HSE06 at r2SCAN's lattice gives Cl_C-Ga_Si in 4H-SiC (4H polytype, charge -1, C1 but nearly Cs symmetry, atom: the defect's Cl, with 3 Si and 1 Ga as neighbours) a highest local vibrational mode (LVM) frequency with only this atom allowed to move of 324 cm⁻¹.

DFT (r2SCAN) predicts that Al_C-B_C in cubic diamond (C) (charge -1, C3v symmetry, atom: the defect's B, with 3 C and 1 Al as neighbours) has a highest local vibrational mode (LVM) frequency with only this atom allowed to move of 1038 cm⁻¹, a middle principal Einstein frequency of the atom with the rest of the lattice held fixed of 1037 cm⁻¹ and an Einstein wavenumber along the softest principal axis (all other atoms fixed) of 980 cm⁻¹.

hybrid DFT (HSE06) predicts that C_B-V_N in h-BN (at the measured lattice, charge +1, Cs symmetry, atom: the defect's C, with 2 N as neighbours) has a highest local vibrational mode (LVM) frequency with only this atom allowed to move of 1237 cm⁻¹.

DFT (r2SCAN) gives Ga_Al-Si_Al in AlN (charge +1, C1 symmetry, atom: the defect's Si, with 4 N as neighbours) a highest local vibrational mode (LVM) frequency with only this atom allowed to move of 559 cm⁻¹, a middle principal Einstein frequency of the atom with the rest of the lattice held fixed of 555 cm⁻¹ and an Einstein wavenumber along the softest principal axis (all other atoms fixed) of 539 cm⁻¹.

DFT (r2SCAN) gives V_Cu-H_i in Cu2O in Pn-3m (charge 0, C3v symmetry, atom: the defect's H, with 1 O as neighbours) (remark: may depend on the cell's size and k-points) a highest local vibrational mode (LVM) frequency with only this atom allowed to move of 2371 cm⁻¹, a middle principal Einstein frequency of the atom with the rest of the lattice held fixed of 1133 cm⁻¹ and an Einstein wavenumber along the softest principal axis (all other atoms fixed) of 1132 cm⁻¹.

RPBE at r2SCAN's lattice predicts that Al_Si-Fe_i in Si (charge +1, Cs symmetry, atom: the defect's Al, with 4 Si and 1 Fe as neighbours) has an ω_E (stiffest axis, all other atoms clamped, 64-site cell, 1 k-point) of 407 cm⁻¹.

DFT (r2SCAN) predicts that Al_Si-C_N in Si2N2O in Cmc21 (charge 0, C1 symmetry, atom: the defect's C, with 2 Si and 1 Al as neighbours) has a highest local vibrational mode (LVM) frequency with only this atom allowed to move of 882 cm⁻¹, a middle principal Einstein frequency of the atom with the rest of the lattice held fixed of 778 cm⁻¹ and an Einstein wavenumber along the softest principal axis (all other atoms fixed) of 444 cm⁻¹.

DFT (r2SCAN) gives W_Hf-H_i in HfZrO4 in Pc (polar orthorhombic phase, Hf and Zr in alternate (001) planes, charge -1, C1 symmetry, atom: the defect's H, with 1 W, 2 O and 1 Zr as neighbours) a highest local vibrational mode (LVM) frequency with only this atom allowed to move of 1903 cm⁻¹, a middle principal Einstein frequency of the atom with the rest of the lattice held fixed of 1470 cm⁻¹ and an Einstein wavenumber along the softest principal axis (all other atoms fixed) of 900 cm⁻¹.